DFT results

SrNbRuAs2 in I-4m2 by r²SCAN → mean Bader basin volume V_Bader of Sr 19.4 Å³, mean Bader basin volume V_Bader of Nb 14.8 Å³, mean Bader basin volume V_Bader of Ru 20.2 Å³, mean Bader basin volume V_Bader of As 25.9 Å³
Ti3Ni2Pd in P4/mmm by r²SCAN → mean Bader basin volume V_Bader of Ti 10.5 Å³, mean Bader basin volume V_Bader of Ni 16.5 Å³, mean Bader basin volume V_Bader of Pd 20.6 Å³
Er(ClO4)3 in P63/m by r²SCAN → mean Bader basin volume V_Bader of Er 12.1 Å³, mean Bader basin volume V_Bader of Cl 5.1 Å³, mean Bader basin volume V_Bader of O 14.4 Å³
Ta2FePt9 in P4/mmm by r²SCAN → mean Bader basin volume V_Bader of Ta 11.6 Å³, mean Bader basin volume V_Bader of Fe 10.3 Å³, mean Bader basin volume V_Bader of Pt 16.8 Å³
NiPd5Pt2 in I4/mmm by r²SCAN → mean Bader basin volume V_Bader of Ni 11.2 Å³, mean Bader basin volume V_Bader of Pd 14.6 Å³, mean Bader basin volume V_Bader of Pt 16.3 Å³
Fr2In4O7 in P-31m by r²SCAN → mean Bader basin volume V_Bader of Fr 30.3 Å³, mean Bader basin volume V_Bader of In 13.3 Å³, mean Bader basin volume V_Bader of O 14.8 Å³
YPt4Zn in F-43m by r²SCAN → mean Bader basin volume V_Bader of Y 14.1 Å³, mean Bader basin volume V_Bader of Pt 19.2 Å³, mean Bader basin volume V_Bader of Zn 14.8 Å³
Y2PtGa3 in Cm by r²SCAN → mean Bader basin volume V_Bader of Y 15.7 Å³, mean Bader basin volume V_Bader of Pt 27.3 Å³, mean Bader basin volume V_Bader of Ga 20.1 Å³
SrYZn2 in P4/mmm by r²SCAN → mean Bader basin volume V_Bader of Sr 21.6 Å³, mean Bader basin volume V_Bader of Y 18.0 Å³, mean Bader basin volume V_Bader of Zn 31.4 Å³
Ca6In5N in R-3c by r²SCAN → mean Bader basin volume V_Bader of Ca 16.2 Å³, mean Bader basin volume V_Bader of In 42.3 Å³, mean Bader basin volume V_Bader of N 22.8 Å³
RuPt7 in Fm-3m by r²SCAN → mean Bader basin volume V_Bader of Ru 13.4 Å³, mean Bader basin volume V_Bader of Pt 15.4 Å³
Cr3AlB4 in Pmmm by r²SCAN → mean Bader basin volume V_Bader of Cr 9.8 Å³, mean Bader basin volume V_Bader of Al 7.0 Å³, mean Bader basin volume V_Bader of B 8.3 Å³
La3Cu2Zn2Si4 in Immm by r²SCAN → mean Bader basin volume V_Bader of La 22.3 Å³, mean Bader basin volume V_Bader of Cu 14.6 Å³, mean Bader basin volume V_Bader of Zn 18.9 Å³, mean Bader basin volume V_Bader of Si 21.4 Å³
Fe2Ti3Sb(PO4)6 in P1 by r²SCAN+U → mean Bader basin volume V_Bader of Fe 11.1 Å³, mean Bader basin volume V_Bader of Ti 7.4 Å³, mean Bader basin volume V_Bader of Sb 16.0 Å³, mean Bader basin volume V_Bader of P 2.8 Å³, mean Bader basin volume V_Bader of O 15.2 Å³
Sr2Ca5Sn3N2 in Cmmm by r²SCAN → mean Bader basin volume V_Bader of Sr 19.8 Å³, mean Bader basin volume V_Bader of Ca 15.3 Å³, mean Bader basin volume V_Bader of Sn 49.4 Å³, mean Bader basin volume V_Bader of N 20.5 Å³
Au2GaBi in R-3m by r²SCAN → mean Bader basin volume V_Bader of Au 23.8 Å³, mean Bader basin volume V_Bader of Ga 14.0 Å³, mean Bader basin volume V_Bader of Bi 25.4 Å³
La7SiBi2N2 in I4/mmm by r²SCAN+rVV10 → mean Bader basin volume V_Bader of La 24.2 Å³, mean Bader basin volume V_Bader of Si 35.2 Å³, mean Bader basin volume V_Bader of Bi 49.7 Å³, mean Bader basin volume V_Bader of N 14.1 Å³
LaCuFeO4(O2) in P1 by r²SCAN+U → mean Bader basin volume V_Bader of La 19.2 Å³, mean Bader basin volume V_Bader of Cu 10.7 Å³, mean Bader basin volume V_Bader of Fe 8.8 Å³, mean Bader basin volume V_Bader of O 14.3 Å³
Mn4Al13Si4 in F-43m by r²SCAN → mean Bader basin volume V_Bader of Mn 20.1 Å³, mean Bader basin volume V_Bader of Al 11.3 Å³, mean Bader basin volume V_Bader of Si 21.2 Å³
CaMg30ZnO32 in P4/mmm by r²SCAN → mean Bader basin volume V_Bader of Ca 9.8 Å³, mean Bader basin volume V_Bader of Mg 4.5 Å³, mean Bader basin volume V_Bader of Zn 8.5 Å³, mean Bader basin volume V_Bader of O 14.1 Å³
C2H14CuF8N2O4V2 in P-1 by r²SCAN+U+rVV10 → mean Bader basin volume V_Bader of N 11.8 Å³, mean Bader basin volume V_Bader of H 3.1 Å³, mean Bader basin volume V_Bader of Cu 9.0 Å³, mean Bader basin volume V_Bader of V 7.2 Å³, mean Bader basin volume V_Bader of C 8.0 Å³, mean Bader basin volume V_Bader of O 16.9 Å³
CsAg3Cl6 in P1 by r²SCAN+rVV10 → mean Bader basin volume V_Bader of Cs 34.3 Å³, mean Bader basin volume V_Bader of Ag 18.6 Å³, mean Bader basin volume V_Bader of Cl 27.3 Å³
Ag5ZnAl in Cmcm by r²SCAN → mean Bader basin volume V_Bader of Ag 19.0 Å³, mean Bader basin volume V_Bader of Zn 14.5 Å³, mean Bader basin volume V_Bader of Al 10.4 Å³
Mg2GaPN4 in Pmn21 by r²SCAN → mean Bader basin volume V_Bader of Mg 5.1 Å³, mean Bader basin volume V_Bader of Ga 9.6 Å³, mean Bader basin volume V_Bader of P 3.6 Å³, mean Bader basin volume V_Bader of N 16.1 Å³